PBEsol gives ZnSc₂N [Cmcm, orthorhombic] a B_0 of 115 GPa.

r2SCAN+rVV10 gives RhPrBr [P3̄m1, trigonal] a B_0 of 41 GPa.

As measured, MoCaO4 (I41/a) has a bulk modulus of 83 GPa. r2SCAN+rVV10 gives powellite (MoCaO₄) a B_0 of 90 GPa.

r2SCAN gives Zr₅Ba₂O₉ [P4/mmm, tetragonal] a B_0 of 163 GPa.